DFT results

r²SCAN+D3(BJ) gives a nanosheet of Cl3 I1 N1 V1 in P-1 (2 layers) an E_vac − E_VBM of 6.84 eV.

TM predicts that Mo1 Se1 Te3 Ti1 in P3m1 has a density of states N(E) averaged over approximately EF ± 0.4 eV of 0.436 states/eV per atom.

r²SCAN+D3(BJ) predicts that a molybdenum dopant on a strontium site (MoSr) in tetragonal SrCuO2 (1 in 8) (remark: doubtful) has a substitution energy E_sub of 2.91 eV.

DFT-HSE06 predicts that a silver dopant on a vanadium site (Ag_{V}) in L10 VRh (1 in 16) has a density of states N(E) averaged over approximately EF ± 0.4 eV of 0.756 states/eV per atom.

DFT-r2SCAN gives a neutral Zn-on-Ir antisite in ZnIrF6 in R-3 (32-atom cell) an average nearest-neighbor outward relaxation at the defect site of 0.086 angstrom and a largest host-atom relaxation distance of 0.189 angstrom.

mBEEF predicts that the (110) Ag1 Au1 Sn1 surface in F-43m (13.6 Å film) has a density of states N(E) averaged over approximately EF ± 0.2 eV of 0.442 states/eV per atom.

optPBE-vdW gives Au5Zn4Ge in P4/mmm (remark: doubtful: it includes the strain energy of another functional's geometry) a formation energy of -0.09 eV/atom.

DFT-PBEsol predicts that the (100) Cd2 Hg1 S2 Te1 surface in I-4m2 (6.5 Å film) has a surface energy per unit area of 0.31 J/m^2.

BEEF-vdW predicts that a neutral scandium-site vacancy (VSc) (site 4 of 4) in Ga3 In1 N8 Sc4 in P3m1 (48-atom cell, from the pure elements) (remark: doubtful: it includes the strain energy of another functional's geometry) has a defect formation energy of 9.17 eV.

TM predicts that Ga1 Sb2 Ti3 Zr3 in P-62m has a density of states N(E) averaged over approximately EF ± 0.4 eV of 0.585 states/eV per atom.

DFT-PBEsol predicts that the (010) Al2 Ga1 Rh1 Sc3 Sn2 surface in Amm2 (17.9 Å film) has a work function Φ of 3.85 eV.

DFT-PBEsol predicts that a gallium dopant on a gold site (GaAu) in Au4 Cu4 Ge1 in I4/mmm (1 in 12) (remark: doubtful) has a substitution energy E_sub of -0.40 eV.